Formula & Symmetry & Theory & Bulk modulus [GPa] \\
\hline
Na$_{2}$KPO$_{4}$ & P2$_{1}$/c, monoclinic & r²SCAN & 43 \\